DFT results

crystal & space group & system & theory & remark & result \\
\hline
Cu$_2$MnZn$_6$ & C2/m, monoclinic & (100) slab, 10.5 Å film & HSE06 hybrid DFT & not the ground state; doubtful: it includes the strain energy of another functional's geometry & γ$_{surf}$ 1.11 J m⁻² \\
O$_6$Rh$_2$Sr & P$\bar{3}$1m, trigonal & neutral native O interstitial, 27-atom cell & DFT (PBEsol) & - & density of states within about 0.4 eV of the Fermi energy 0.697 states/eV per atom; degree of spin polarisation around E$_F$ -1.41 %; net spin magnetization integrated over the cell 5.164 μB; largest atomic spin magnetic moment 0.697 μB \\
HNZn$_2$ & Fddd, orthorhombic & - & HSE06 hybrid DFT & - & unit-cell parameter a 5.699 Å; b lattice parameter 5.698 Å; lattice parameter c 10.26 Å; ρ 5.809 g/cm3; mean nearest-neighbour (NN) spacing 2.053 Å; average distance between H and its 4 nearest neighbours 2.053 Å \\
AlSc$_2$Y & P4mm, tetragonal & Sn atom occupying an Al lattice site, 1 in 8 & r2SCAN meta-GGA & - & substitutional energy -0.48 eV \\
Ga$_2$InN$_5$Sc$_2$ & R$\bar{3}$m, rhombohedral & - & B3PW91 & - & theoretical widest band gap in the vicinity of the Fermi level 2.454 eV; theoretical E$_{gap}$ (HOMO-LUMO) 2.454 eV \\
Cu$_3$NiTe$_4$ & P$\bar{4}$3m, cubic & - & HSEsol & - & V/N 22.6 A^3/atom \\
Au$_2$GaLaZn & I$\bar{4}$m2, tetragonal & - & r2SCAN meta-GGA & - & density of states within about 0.2 eV of the Fermi energy 0.605 states/eV per atom \\
GaLa$_2$Pd & P4/mmm, tetragonal & (110) slab, 10.3 Å film & r2SCAN meta-GGA & - & electron work function 2.71 eV \\
lutetium oxyselenide & P6$_3$/mmc, hexagonal & (11$\bar{2}$0) slab, 7.4 Å film & DFT (PBEsol) & - & γ$_{surf}$ 1.12 J m⁻² \\
CaYAgCu & F-43m & neutral Ag-on-Ca antisite, 32-atom cell, from the pure elements & r2SCAN meta-GGA & - & E$_f$ 0.69 eV \\
BCaNRu & P4/nmm, tetragonal & C atom occupying a N lattice site, 1 in 8 & DFT (PBEsol) & - & substitutional energy 3.61 eV \\
Y2RuPt3Ga4 & P-4m2 & neutral Ru vacancy, 40-atom cell, from the pure elements & DFT (PBEsol) & - & E$_f$ 0.28 eV \\